Computed values

Compound & Symmetry & Case & Method & Specific surface energy [J/m^2] \\
\hline
MgPd₁₁P₂ & P4/mmm, #123 & (113) surface & r2SCAN & 1.46 \\